First-principles data

* BaPdBi₃ in I4mm: r²SCAN formation energy per atom -0.52 eV per atom
* Li₂HgSiTe₄ in I-4: r²SCAN formation energy per atom -0.55 eV per atom
* SeO₂ in P2₁2₁2₁: r²SCAN+rVV10 formation energy per atom -0.73 eV per atom; vs experimental value: SeO2 (tetragonal, P42/mbc): formation enthalpy -225.4 kJ/mol (298.15 K)
* AlTaWO₇ in R3m: r²SCAN formation energy per atom -2.79 eV per atom
* In₃SeS₂ in Cm: r²SCAN+rVV10 formation energy per atom -0.68 eV per atom
* TlVO₂F₂ in P2₁: PBE0 formation energy per atom -2.36 eV per atom
* LaSi₂ in P6/mmm: PBEsol formation energy per atom -0.70 eV per atom; vs experimental value: LaSi2 (I41/amd): formation enthalpy -44.4 kcal/mol, or -0.642 eV/atom (298 K)
* LiNbO3-type LiUO₃: r²SCAN+U formation energy per atom -3.17 eV per atom; vs experimental value: formation enthalpy -1522.3 kJ/mol, or -3.1555 eV/atom (298.15 K)